DFT results

CsErCdTe₃ (Cmcm)
functional: HSE
remark: 4f levels left out
calculated min. direct gap: 2.30 eV

K₂CaBeF₆ (Fm-3m)
functional: HSE
calculated min. direct gap: 9.51 eV

Cs3LiSn4 (P-4m2)
functional: HSE
calculated min. direct gap: 0.97 eV

Pb2IF3 (C2)
functional: r²SCAN
calculated min. direct gap: 4.06 eV